Computed values

Within PBE0-D3(BJ)/SMD//B3LYP-D4, the aqueous cleavage of the Si-O bond of Si(OH)2-O in the ring Si(OH)2O(SiH2O)3 (a cluster model of SiO2) by HF2⁻ with NH4⁺ (3 further explicit waters, etchant at 1 mol/L, its parts already together, associative path) (remark: this method missed its lab check) is found to have an overall free-energy barrier ΔG‡ (25 °C, largest climb from the reactants or any earlier minimum) of 48.8 kJ mol⁻¹ and a log10 of the reaction rate per bond in 1/s from the Eyring equation at 25 °C with the preassociated etchant complex at 1 M of 4.2.